Calculated properties

DD-r2SCAN run on AlN (aluminum nitride), Sn(Al), spin-polarized, total moment 0 μB at charge state +1 and 1 μB at charge state 0 (remark: one charge is never the lowest (negative U); such values missed their lab check) finished: photon energy of vertical emission on electron capture at charge +1, if radiative = 0.42 eV, vertical optical ionization energy, electron to the conduction band, initial charge state 0 = 2.69 eV, vertical luminescence energy for valence-band hole capture, initial defect charge 0 = 3.96 eV, vertical photoionization energy for hole emission from charge state +1 = 6.23 eV